We ran DFT (PBEsol) on Al3 As1 Ga3 Sb5 (P3m1) and found that its computed largest gap near E_F is 0.225 eV and its computed ε(lowest unoccupied) − ε(highest occupied) is 0.225 eV.

We ran HSE06 hybrid DFT on a neutral vacancy on the O sublattice (v_O) (4-fold site) in Al1 O5 Sr1 V1 (C2/c) (supercell of 32 atoms) (remark: doubtful) and found that its computed largest gap near E_F is 2.211 eV.